Calculated properties

HSE06 hybrid DFT run on MoMn2P12 (C2/c, No. 15) finished: calculated band gap = 0.8 eV